First-principles data

crystal & method & remark & result \\
\hline
Cm AlGa3N4(010) [wurtzite (11-20)] on F-43m AlAs(110) & r²SCAN+rVV10 & - & separation work 1.35 J m-2; shortest interatomic distance across the interface 1.86 Å; dipole-induced potential shift at the interface -0.21 eV \\
cubic MgPd(110)/SnSe(010) (Cmcm) stack & r²SCAN+rVV10 & this method failed a lab check: work of separation & separation work 0.99 J m-2 \\
hexagonal WSe2(0001)/palmierite-type Sr3V2O8(0001) stack & r²SCAN+rVV10 & - & separation work 0.39 J m-2; shortest interatomic distance across the interface 3.32 Å; dipole-induced potential shift at the interface 0.43 eV \\
Fm-3m Cs2PtCl6(100) on R-3m MgCN2(01-12) & r²SCAN+rVV10 & - & separation work 0.19 J m-2; shortest interatomic distance across the interface 3.08 Å; dipole-induced potential shift at the interface -0.37 eV \\